According to LDA, Mg<sub>3</sub>Y<sub>6</sub>Al<sub>2</sub>In [Immm] has a DOS near E<sub>F</sub> (about ±0.4 eV) of 0.664 states/eV per atom.
At the LDA level, V<sub>4</sub>CrMo<sub>5</sub> [Amm2] (remark: doubtful: it includes the strain energy of another functional's geometry) shows a V<sub>2</sub>Cr<sub>3</sub>–V<sub>2</sub>Mo<sub>3</sub> mixing energy (I4/mmm endmembers as reference) of 21.88 meV/atom.
According to r2SCAN, MgIr<sub>2</sub>ZnGa<sub>2</sub> [P-3m1] has a DOS near E<sub>F</sub> (about ±0.2 eV) of 0.343 states/eV per atom, an orientationally averaged unscreened plasma frequency of 5.873 eV, an intraband plasma frequency ω<sub>p</sub> (E ∥ ab) of 6.464 eV, a Drude ħω_p (c-axis component) of 4.463 eV, an orientation-averaged ρλ product of 11.18 10⁻¹⁶ Ω m² and a basal-plane ρλ of 9.436 10⁻¹⁶ Ω m².
At the rVV10 level, zinc iodide [P-3m1] shows a V/N of 33 Å^3/atom.